Calculated properties

We ran rev-vdW-DF2 on Re$_2$GaC [P$\bar{6}$m2] (remark: doubtful: it includes the strain energy of another functional's geometry) and found that its E$_{form}$ is 0.18 eV per atom.